Formula & System & Method & Remark & Result \\
\hline
freestanding (001)-oriented Hf0.5Zr0.5O2 thin film 4 cation layers thick, cut from the ferroelectric orthorhombic Pca2_1 phase & polar along c, Hf and Zr ordered in alternate layers, after adsorption of 2 H2O on each face of the 26 Å² cell & r2SCAN+rVV10 & not checked against measurements; it may have no barrier to the lower form; only metastable & average M–O_4c bond length on the positive polar face 2.21 Å; mean net Bader charge of O coordinated to 4 metal atoms at the positive polar face -1.34 e; average M–OH distance for OH bridging 2 metal centers on the P+ side 2.20 Å; mean net charge from Bader analysis of OH with 2 cation neighbours on the polarisation's positive face -0.70 e \\
free-standing θ-Al2O3(001) slab (C2/m) with 5 cation layers & indexing cell: 11.8 × 2.9 × 5.6 Å, adsorbates: none & r2SCAN+rVV10 & not checked against measurements & mean M–(μ_4-O) bond distance on the face with the higher vacuum energy level 1.98 Å; average net Bader charge of O with 4 cation neighbors at the face with the higher E_vac -1.68 e \\